{"formula": "SnCs2S4", "sg": "C2/m", "xc": "r2SCAN+rVV10", "closest S–S contact distance [Å]": 2.08, "nearest-neighbour Sn–S distance [Å]": 2.32, "nearest-neighbour Cs–S distance [Å]": 3.44}
{"formula": "Co4Hf3As4", "sg": "Pm", "xc": "r²SCAN", "nearest-neighbour Co–As distance [Å]": 2.31, "nearest-neighbour Hf–As distance [Å]": 2.63, "nearest-neighbour Hf–Co distance [Å]": 2.73}
{"formula": "Al6CuCo5", "sg": "Cmmm", "xc": "r²SCAN", "nearest-neighbour Co–Al distance [Å]": 2.44, "nearest-neighbour Cu–Al distance [Å]": 2.51}
{"formula": "NpZnCsSe3", "sg": "Cmcm", "xc": "r2SCAN+rVV10", "nearest-neighbour Zn–Se distance [Å]": 2.43, "nearest-neighbour Np–Se distance [Å]": 2.93, "nearest-neighbour Cs–Se distance [Å]": 3.61}
{"formula": "RuPd2F8", "sg": "C2/m", "xc": "r²SCAN", "nearest-neighbour Ru–F distance [Å]": 1.88, "nearest-neighbour Pd–F distance [Å]": 2.15}
{"formula": "NaLa3GeS7", "sg": "P63", "xc": "r²SCAN", "nearest-neighbour Ge–S distance [Å]": 2.19, "nearest-neighbour Na–S distance [Å]": 2.76, "nearest-neighbour La–S distance [Å]": 2.93}
{"formula": "Ni3NbCa2As4", "sg": "P-4m2", "xc": "r²SCAN", "nearest-neighbour Ni–As distance [Å]": 2.37, "nearest-neighbour Nb–As distance [Å]": 2.56, "nearest-neighbour Ca–As distance [Å]": 3.10}
{"formula": "AlAg2BaTe4", "sg": "I-42m", "xc": "r2SCAN+rVV10", "nearest-neighbour Al–Te distance [Å]": 2.61, "nearest-neighbour Ag–Te distance [Å]": 2.83, "nearest-neighbour Ba–Te distance [Å]": 3.53}
{"formula": "Fe3Ni2", "sg": "P4/mmm", "xc": "r²SCAN", "closest Fe–Fe contact distance [Å]": 2.50, "nearest-neighbour Fe–Ni distance [Å]": 2.50, "closest Ni–Ni contact distance [Å]": 2.50}
{"formula": "LaMg7Ni5", "sg": "Imm2", "xc": "r²SCAN", "closest Ni–Ni contact distance [Å]": 2.57, "nearest-neighbour Mg–Ni distance [Å]": 2.59, "closest Mg–Mg contact distance [Å]": 2.76, "nearest-neighbour La–Mg distance [Å]": 2.91}
{"formula": "Y6Rh2Al", "sg": "Immm", "xc": "r²SCAN", "closest Rh–Rh contact distance [Å]": 2.67, "nearest-neighbour Y–Rh distance [Å]": 2.72, "nearest-neighbour Y–Al distance [Å]": 3.08}
{"formula": "RbNa2PuF6", "sg": "R3", "xc": "r2SCAN+U", "nearest-neighbour Na–F distance [Å]": 2.23, "nearest-neighbour Pu–F distance [Å]": 2.30, "nearest-neighbour Rb–F distance [Å]": 2.73}
{"formula": "V3AlNa4O8", "sg": "C2/m", "xc": "r2SCAN+U", "nearest-neighbour Al–O distance [Å]": 1.95, "nearest-neighbour V–O distance [Å]": 2.01, "nearest-neighbour Na–O distance [Å]": 2.33}
{"formula": "CuY2As2", "sg": "P6_3/mmc", "xc": "r²SCAN", "nearest-neighbour Cu–As distance [Å]": 2.37, "nearest-neighbour Y–As distance [Å]": 2.85}
{"formula": "RuTa2B2", "sg": "P4/mbm", "xc": "r²SCAN", "closest B–B contact distance [Å]": 1.89, "nearest-neighbour Ru–B distance [Å]": 2.34, "nearest-neighbour Ta–B distance [Å]": 2.44}
{"formula": "ZnIrMgSc", "sg": "F-43m", "xc": "r²SCAN", "nearest-neighbour Mg–Ir distance [Å]": 2.77, "nearest-neighbour Sc–Ir distance [Å]": 2.77, "nearest-neighbour Sc–Zn distance [Å]": 2.77}
{"formula": "Nd4FeOS6", "sg": "P63mc", "xc": "r²SCAN", "nearest-neighbour Nd–O distance [Å]": 2.32, "nearest-neighbour Fe–S distance [Å]": 2.46, "nearest-neighbour Nd–S distance [Å]": 2.77}
{"formula": "Sc2Pt3In5", "sg": "Cmc21", "xc": "r²SCAN", "nearest-neighbour Pt–In distance [Å]": 2.64, "nearest-neighbour Sc–Pt distance [Å]": 2.81}
{"formula": "PdIrSe4", "sg": "P2/m", "xc": "r2SCAN+rVV10", "nearest-neighbour Ir–Se distance [Å]": 2.47, "nearest-neighbour Pd–Se distance [Å]": 2.50}
{"formula": "Hf4C2Bi", "sg": "R-3m", "xc": "r²SCAN", "nearest-neighbour Hf–C distance [Å]": 2.24, "nearest-neighbour Hf–Bi distance [Å]": 3.14}
{"formula": "Fr4ZnAs2", "sg": "R-3m", "xc": "r2SCAN+rVV10", "nearest-neighbour Zn–As distance [Å]": 2.29, "nearest-neighbour Fr–As distance [Å]": 3.63, "nearest-neighbour Fr–Zn distance [Å]": 3.81}
{"formula": "InZn3Ag4", "sg": "Immm", "xc": "r²SCAN", "nearest-neighbour Ag–Zn distance [Å]": 2.68, "nearest-neighbour Zn–In distance [Å]": 2.80}
{"formula": "C13H16FN5O2S2", "sg": "P-1", "xc": "r2SCAN+rVV10", "nearest-neighbour O–S distance [Å]": 1.44, "nearest-neighbour N–S distance [Å]": 1.61}
{"formula": "Ga3Pd4CaSr2", "sg": "P-4m2", "xc": "r²SCAN", "nearest-neighbour Pd–Ga distance [Å]": 2.53, "nearest-neighbour Ca–Pd distance [Å]": 2.79, "nearest-neighbour Sr–Pd distance [Å]": 3.34}
{"formula": "Ga9Cu2Mg3", "sg": "Immm", "xc": "r²SCAN", "closest Ga–Ga contact distance [Å]": 2.52, "nearest-neighbour Cu–Ga distance [Å]": 2.56, "nearest-neighbour Mg–Cu distance [Å]": 2.91, "nearest-neighbour Mg–Ga distance [Å]": 2.97}
{"formula": "ZnPt8Fe2", "sg": "C2/m", "xc": "r²SCAN", "nearest-neighbour Fe–Pt distance [Å]": 2.63, "nearest-neighbour Pt–Zn distance [Å]": 2.68}
{"formula": "RhPd8Pt2", "sg": "C2/m", "xc": "r²SCAN", "closest Pd–Pd contact distance [Å]": 2.74, "nearest-neighbour Rh–Pd distance [Å]": 2.74, "closest Pt–Pt contact distance [Å]": 2.75}
{"formula": "OsSrRa2O6", "sg": "I4/m", "xc": "r²SCAN", "nearest-neighbour Os–O distance [Å]": 1.92, "nearest-neighbour Sr–O distance [Å]": 2.40, "nearest-neighbour Ra–O distance [Å]": 3.05}
{"formula": "NbON", "sg": "C2/m", "xc": "r²SCAN", "nearest-neighbour Nb–N distance [Å]": 1.88, "nearest-neighbour Nb–O distance [Å]": 1.89}
{"formula": "Al4Au4Ba3", "sg": "Cmcm", "xc": "r²SCAN", "nearest-neighbour Au–Al distance [Å]": 2.50, "nearest-neighbour Ba–Au distance [Å]": 3.35}
{"formula": "Rh12Zr4P", "sg": "Im-3m", "xc": "r²SCAN", "nearest-neighbour Rh–P distance [Å]": 2.19, "closest Rh–Rh contact distance [Å]": 2.71, "nearest-neighbour Zr–Rh distance [Å]": 2.84}
{"formula": "MnKRb2O4", "sg": "Imm2", "xc": "r2SCAN+U", "nearest-neighbour Mn–O distance [Å]": 1.69, "nearest-neighbour K–O distance [Å]": 2.47, "nearest-neighbour Rb–O distance [Å]": 2.73}